DFT results

When MnPtSe2 (P-3m1) (on the lattice of MnPtTe2) is calculated with LDA, the net magnetic moment is 0.00 μB/atom.

When VMnAlC (P3m1, #156) (P3m1 order with 33% unlike pairs) is calculated with PBE, the net magnetic moment is 0.37 μB/atom.